- initially bare Si(100), with buckled dimers (p(2×2)), then modified (added HF: 5.1 per nm²), recoil ejection of SiF2 from the surface, kick along the outward normal to the group SiF2 as a whole, which has 2 Si-Si bonds to the surface and whose Si lies 1.37 Å below the highest atom, 1.18 nm² cell at 0 K: PBEsol on r2SCAN geometries (remark: the same calculation in r2SCAN missed its lab check on differences between elements' cohesive energies) frozen-atom removal energy (to take neutral SiF2 far away with every atom frozen) 3.43 eV
- α-cristobalite SiO2(101) with 4.9 single silanols per nm², Si atom (in Cl2H2NSi; bonded to N and 2 Cl, and to O of the surface) of the adsorbed product of the step O-SiCl3* + NH3 → O-SiCl2(NH2)* + HCl (earlier: SiCl4 binds at O-H and loses Cl as HCl), coverage 0.61 per nm²: r2SCAN ΔSCF on r2SCAN+rVV10 geometries (remark: not checked against measurements; the product may have lower forms) core-level Si 2p3/2 binding-energy shift (relative to Si bonded to 4 Cl in gaseous SiCl4) -1.22 eV, initial-state part of the Si 2p3/2 shift (relative to Si bonded to 4 Cl in gaseous SiCl4) -0.88 eV, final-state (screening) part of the Si 2p3/2 shift (relative to Si bonded to 4 Cl in gaseous SiCl4) -0.34 eV
- gaseous TiCpMe⁻, quartet, anion of: (cyclopentadienyl)(methyl)titanium: ωB97X-D3(BJ) (remark: a ground state's spin is unsure; more diffuse functions might bind the anion more) shortest Ti-C distance (center to ligand) 2.244 Å, longest Ti-C distance (center to ligand) 2.366 Å, C-Ti-Cp angle 180 degrees
- amorphous InGaZnO4 quenched at 3 K/ps, O atom (bonded to 2 In and 2 Zn; 3.55 Å from the defect) at interstitial H (charge -1; as H on metal; nearest metals Zn at 1.8 Å, In at 2.0 Å, Zn at 2.1 Å, Ga at 3.1 Å and Ga at 3.4 Å): HSE06 on r2SCAN geometries (remark: such values missed their lab check; a learned potential made the glass; usually not the lowest form at this charge; includes a lasting rearrangement of the glass) quadrupole coupling C_Q of ¹⁷O -1.67 MHz
- dissociation of adsorbed SiCl2F into SiClF* and Cl* on Si-terminated NbSi2(10-12): RPBE//rev-vdW-DF2 (remark: not checked against measurements) reaction energy (each species adsorbed separately) -0.38 eV
- zinc-blende GaP, substitutional gold on the gallium site, net spin 1 μB at charge -1 and 0 μB at charge -2: DD-r2SCAN (remark: such values missed their lab check) vertical emission energy if radiative (electron capture at charge -1) 1.14 eV, vertical photoionization energy (electron release from charge -2) 1.43 eV, vertical emission energy if radiative (hole capture at charge -2) 0.93 eV, vertical photoionization energy (hole release from charge -1) 1.22 eV
- gaseous TaCl(OMe)⁺, cation of: chloro(methoxo)tantalum: ωB97M-V//ωB97X-D3(BJ) ground-state spin multiplicity 3
- an O vacancy with added H near the interface of amorphous HfO2 on monolayer WSe2, 2.0 Å into the amorphous HfO2 from interface 1: r2SCAN+rVV10 (remark: one site in one model; the passivant doesn't stay bonded at the defect; this method missed its lab check) O-H bond length (charge state +3) 0.968 Å, harmonic O-H stretch wavenumber (charge state +3) 3696 cm-1, anharmonic O-H stretch wavenumber (charge state +3) 3497 cm-1, harmonic O-D stretch wavenumber (charge state +3) 2690 cm-1, anharmonic O-D stretch wavenumber (charge state +3) 2585 cm-1
- Rh cluster with 6 atoms on Cu(111), lowest form found, unreacted with the surface: r2SCAN+rVV10 (remark: this method missed its lab check) binding energy per atom against isolated adatoms (positive if bound) 1.15 eV, energy per atom relative to the bulk metal 1.17 eV, binding energy per atom against free atoms (positive if bound) 4.62 eV, energy to split into adsorbed clusters of 4 and 2 atoms 1.79 eV, energy to split into adsorbed clusters of 3 and 3 atoms 2.09 eV
- CH3NCH2* → CH3NCH* + H* on Ir(111): RPBE//rev-vdW-DF2 (remark: not checked against measurements) reaction energy (each species adsorbed separately) -0.38 eV
- o-HfO2 (Pca2_1, No. 29), vacancy–nitrogen defect pair (V_O–N_O), in its lowest form at each charge: DFT (r2SCAN) (remark: the supercell may bias an open shell's anisotropy; not checked against measurements) lowest principal value of the elastic dipole (positive if it expands the crystal) (charge 0) -3.1 eV, middle principal value of the elastic dipole (positive if it expands the crystal) (charge 0) 0.9 eV, highest principal value of the elastic dipole (positive if it expands the crystal) (charge 0) 4.7 eV
- β-Si3N4 (P63/m), Ge on N's site, on the N site with 3 Si neighbours at a mean 1.74 Å, net spin 1 μB at charge 0 and 0 μB at charge -1, in a metastable form at charge 0: hybrid DFT (HSE06) (remark: one charge is never the lowest (negative U); it has rearranged away from the named sites) mass-weighted displacement ΔQ between the charge states (0/-1) 6.66 amu^½ Å, largest displacement of an atom between the charge states (0/-1) 0.73 Å
- amorphous In-Ga-Zn-O (In:Ga:Zn = 3:1:2), O atom (bonded to 1 In, 1 Ga and 2 Zn; 3.12 Å from the defect) at an O vacancy holding one H (charge +1; as H on metal; the missing O was bonded to 2 In, 1 Ga and 1 Zn; nearest metals Zn at 1.8 Å, In at 2.0 Å, In at 2.1 Å, Ga at 2.8 Å and Ga at 3.5 Å): DFT (r2SCAN) (remark: such values missed their lab check; a learned potential made the glass; the sign means little, as η is near 1) quadrupole coupling C_Q of ¹⁷O -2.88 MHz, field-gradient asymmetry η 0.90
- the reaction SiHI2* → SiHI* + I* on Si-terminated NiSi2(111): rev-vdW-DF2 Si-I distance in the transition state (breaking bond) 2.64 Å, magnitude of the transition state's imaginary frequency (rigid slab) 24 cm-1, net Bader charge on the adsorbate in the transition state -0.07 e, zero-point correction to the forward barrier -0.02 eV
- gaseous WCl5(OiPr)⁺, doublet, cation of: pentachloro(isopropoxo)tungsten: ωB97X-D3(BJ) (remark: the ion is at best metastable) highest Hirshfeld spin population on one Cl atom 0.54, Hirshfeld spin population on the isopropoxo ligand 0.00
- adsorbate-free GaN(10-10) at an in-plane lattice strain of +3.0%, reaction Ga(CH3)3(g) → Ga(CH3)2* + CH3* (dissociative adsorption; Ga(CH3)2 goes to the N atom and CH3 to the Ga atom) at two bonded surface atoms (bare Ga and bare N), 1.40 nm² cell: ωB97M-V//r2SCAN+rVV10 (remark: not checked against measurements) adsorption energy before reaction (negative if bound) -1.65 eV, reaction energy (from the separated reactants to the product) -2.53 eV
- SiCl2CH3 adsorbed on the Mo(110) surface: optB88-vdW//rev-vdW-DF2 (remark: the same calculation in rev-vdW-DF2 missed its lab check; some starts fell apart, so it may be short-lived) formation energy (against CH4(g), SiH4(g), HCl(g) and H2(g)) -3.50 eV
- polar orthorhombic (Pca21) Hf0.5Zr0.5O2 with Y on 6.25% of the cation sites and F on 3.12% of the anion sites, stress-free, one quasi-random Hf15Zr15Y2O62F2 cell, uniform polarization reversal with oxygen crossing the cation planes, through Pbcm: DFT (LDA) (remark: not checked against measurements) switching barrier 143.6 meV per formula unit, energy of the reversed state relative to the start, with the dopants left in place 0.9 meV per formula unit, spontaneous polarization (half the charge switched along c) 64.9 μC/cm²
- TaN (P-6m2, No. 187), WC-type structure, in uniaxial strain normal to (11-20), lateral lattice held: DFT (r2SCAN) lowest phonon frequency (over a small supercell's wavevectors without the translations, negative if imaginary, at 21% tensile strain) 1.20 THz
- aqueous equilibrium [CoCl4(H2O)2]⁻ ⇌ [CoCl4(OH)]²⁻ + H2O + H⁺: PBE0-D3(BJ)/SMD//B3LYP-D4 with no outer waters and a literature proton hydration energy (remark: the same calculation in ωB97M-V/SMD missed its lab check; the method's mean absolute error on like measurements is 4.1 log units; a closed shell was kept, though an open one is lower; a structure keeps a stray imaginary mode) pKa at 25 °C 0.5
- Sr3Ti2O7:Pb (Ruddlesden-Popper structure, 2 Pb in place of Sr per 2 f.u.), lowest arrangement found, stress-free, space group P-1, the ideal Ruddlesden-Popper cell's axes a ≤ b: PBEsol on r2SCAN+rVV10 geometries (remark: not checked against measurements) mean Born effective charge of Ti along a 7.05 e, mean Born effective charge of Ti along b 6.49 e, mean Born effective charge of Ti along c 6.09 e, mean Born effective charge of O along a -3.20 e, mean Born effective charge of O along b -3.04 e, mean Born effective charge of O along c -3.02 e
- the gas-phase ion-pair formation e⁻ + AlH(NH3) → AlH⁻ + NH3⁺ + e⁻: ωB97M-V//ωB97X-D3(BJ) (remark: not checked against measurements) thermochemical threshold energy at 0 K 10.55 eV
- nitrogen-containing GeO2 on the (001) surface of germanium, O atom (bonded to 2 Ge at 1.75 to 1.76 Å with an angle of 120°; 5.0 Å into the amorphous GeO2 from the interface) in a stack: HSE06 ΔSCF (remark: atoms' shifts narrowly missed their lab check; one small model of the interface) core-level O 1s binding-energy shift (relative to the mean line inside the amorphous GeO2) -0.17 eV
- the gas-phase dissociative electron attachment e⁻ + SeH(NH2) → Se(NH2) + H⁻: r2SCAN-D4//ωB97X-D3(BJ) (remark: not checked against measurements) thermochemical threshold energy at 0 K 2.04 eV